compound & space group & theory & remark & energy of mixing from Sr3SnO and Pb3SnO in the Pm-3m structure [meV/atom] \\
\hline
Sr2PbSnO & P4/mmm & DFT (LDA) & doubtful: it includes the strain energy of another functional's geometry & -80.20 \\